According to DFT-HSE06, tetragonal Ba$_{4}$Se$_{3}$Te (I4/mmm) (+0.5% uniaxial deformation along [110]) has a calculated E$_{g}$^dir of 2.642 eV.

At the DFT-HSE06 level, rhombohedral KRhSe$_{2}$ (R3m) shows a calculated E$_{g}$^dir of 1.995 eV.

At the DD-r2SCANH level, orthorhombic Ga$_{5}$P$_{3}$Se$_{3}$ (Pmm2) shows a calculated E$_{g}$^dir of 1.907 eV.

According to vdW-DF2, GeSi7C8 (F-43m) (on the lattice of SnSi7C8) has a calculated E$_{g}$^dir of 2.009 eV.